Computed values

Task: estimate the PET-OMat-S (machine-learned potential) result for Ni2Cu5 (R-3m).
Answer: isotropic shear modulus μ (Hill approximation) 64.38 GPa, Hill-averaged Young's modulus 170.4 GPa, C11 275.4 GPa, C12 115.0 GPa, C13 94.93 GPa and C33 285.7 GPa